Q: What does r²SCAN give for an O vacancy holding two H (charge +2) in amorphous InGaZnO_x (In/Ga/Zn molar ratio 1/1/4) (remark: not checked against measurements; a learned potential made the glass; without the cell's charged background, about 0.2 eV higher per unit of positive charge; with the core hole its sign may differ)?
A: The initial-state O 1s binding-energy shift (averaged over the O other than a hydroxyl's within 4 Å of the defect, relative to the same atoms without it, mean over 4 sites) is 0.14 eV, the initial-state O 1s binding-energy shift (averaged over the O other than a hydroxyl's within 4 Å of the defect, relative to the same atoms without it, lowest of 4 sites) is 0.05 eV and the initial-state O 1s binding-energy shift (averaged over the O other than a hydroxyl's within 4 Å of the defect, relative to the same atoms without it, highest of 4 sites) is 0.17 eV.